Simulation summary

a-InGaZnO (In:Ga:Zn = 10:1:1), O atom (bonded to 3 In and 1 Zn; 3.81 Å from the defect) at an O vacancy holding two H (charge +2; as one H on metal and a hydroxyl; the missing O was bonded to 3 In; nearest metals In at 1.8 Å, In at 2.3 Å, In at 2.3 Å, In at 3.2 Å and In at 3.6 Å) by r2SCAN meta-GGA (remark: such values missed their lab check; a learned potential made the glass) => quadrupole coupling C_Q of ¹⁷O 1.99 MHz, field-gradient asymmetry η 0.82
indium gallium oxide (amorphous, 1 In per 2 Ga), O atom (bonded to 1 In and 2 Ga; 2.76 Å from the defect) at interstitial H (charge +1; as a hydroxyl; nearest metals Ga at 2.4 Å, In at 2.5 Å, Ga at 2.6 Å, In at 2.7 Å and Ga at 2.8 Å) by HSE06 on r2SCAN geometries (remark: such values missed their lab check; a learned potential made the glass) => quadrupole coupling C_Q of ¹⁷O 4.24 MHz
a-InGaZnO4 (low density, 5.24 g/cc), O atom (bonded to 1 In, 1 Ga and 2 Zn; 3.68 Å from the defect) at interstitial H (charge -1; as a hydroxyl; nearest metals Zn at 2.5 Å, Ga at 2.7 Å, In at 2.9 Å, Ga at 3.3 Å and Ga at 3.6 Å) by LAK on r2SCAN geometries (remark: such values missed their lab check; a learned potential made the glass; metals trap two of the electrons, and in HSE06 such forms are almost never as stable as charge +1; includes a lasting rearrangement of the glass) => quadrupole coupling C_Q of ¹⁷O 2.84 MHz
indium gallium oxide (amorphous, 1 In per 1 Ga), O atom (bonded to 2 In and 1 Ga at 1.80 to 2.22 Å), quenched sample no. 1, free of defects by r2SCAN meta-GGA (remark: such values missed their lab check; a learned potential made the glass) => quadrupole coupling C_Q of ¹⁷O 3.86 MHz, field-gradient asymmetry η 0.65
a-InGaZnO (In:Ga:Zn = 3:1:2), O atom (bonded to 1 In, 2 Ga and 1 Zn at 1.87 to 2.63 Å), quenched sample no. 4, free of defects by HSE06 on r2SCAN geometries (remark: such values missed their lab check; a learned potential made the glass) => quadrupole coupling C_Q of ¹⁷O 4.40 MHz
a-InGaZnO (In:Ga:Zn = 2:1:1), O atom (bonded to 1 In, 1 Ga and 1 Zn; 3.33 Å from the defect) at an O vacancy (charge 0; the missing O was bonded to 2 In and 1 Ga; nearest metals In at 1.6 Å, In at 1.8 Å, In at 2.7 Å, Ga at 2.8 Å and Ga at 3.4 Å) by LAK on r2SCAN geometries (remark: such values missed their lab check; a learned potential made the glass) => quadrupole coupling C_Q of ¹⁷O 5.28 MHz
a-InGaZnO (In:Ga:Zn = 1:1:4), O atom (bonded to 1 In and 3 Zn; 2.85 Å from the defect) at interstitial H (charge -1; as H on metal; nearest metals Zn at 1.6 Å, Zn at 1.8 Å, In at 2.9 Å, Zn at 3.0 Å and In at 3.3 Å) by HSE06 on r2SCAN geometries (remark: such values missed their lab check; a learned potential made the glass; usually not the lowest form at this charge) => quadrupole coupling C_Q of ¹⁷O -1.80 MHz
gallium zinc oxide (amorphous, 1 Ga per 1 Zn), O atom (bonded to 1 Ga and 3 Zn at 1.84 to 2.12 Å), quenched sample no. 2, free of defects by LAK on r2SCAN geometries (remark: such values missed their lab check; a learned potential made the glass) => quadrupole coupling C_Q of ¹⁷O -3.66 MHz
indium zinc oxide (amorphous, 2 In per 1 Zn), O atom (bonded to 3 In and 1 Zn at 2.06 to 2.35 Å), quenched sample no. 2, free of defects by r2SCAN meta-GGA (remark: such values missed their lab check; a learned potential made the glass) => quadrupole coupling C_Q of ¹⁷O 4.18 MHz, field-gradient asymmetry η 0.41
a-InGaZnO (In:Ga:Zn = 2:2:1), O atom (bonded to 1 Ga and 2 Zn at 1.85 to 2.00 Å), quenched sample no. 7, free of defects by LAK on r2SCAN geometries (remark: such values missed their lab check; a learned potential made the glass) => quadrupole coupling C_Q of ¹⁷O 3.09 MHz
Ga2O3 in the amorphous state, O atom (bonded to 4 Ga; 2.20 Å from the defect) at an O vacancy holding one H (charge -1; as H on metal; the missing O was bonded to 3 Ga; nearest metals Ga at 1.8 Å, Ga at 1.9 Å, Ga at 2.4 Å, Ga at 3.3 Å and Ga at 3.6 Å) by LAK on r2SCAN geometries (remark: such values missed their lab check; a learned potential made the glass; metals trap two of the electrons, and in HSE06 such forms are almost never as stable as charge +1) => quadrupole coupling C_Q of ¹⁷O 2.76 MHz
gallium zinc oxide (amorphous, 1 Ga per 2 Zn), O atom (of a hydroxyl; neighbours Zn at 1.93 Å (which has 4 O), Zn at 2.01 Å (4 O); H at 0.970 Å; 0.97 Å from the defect) at interstitial H (charge +1; as a hydroxyl; nearest metals Zn at 2.5 Å, Zn at 2.7 Å, Zn at 2.8 Å, Ga at 2.8 Å and Ga at 3.1 Å) by HSE06 on r2SCAN geometries (remark: such values missed their lab check; a learned potential made the glass; includes a lasting rearrangement of the glass; the sign means little, as η is near 1) => quadrupole coupling C_Q of ¹⁷O -6.74 MHz, field-gradient asymmetry η 0.99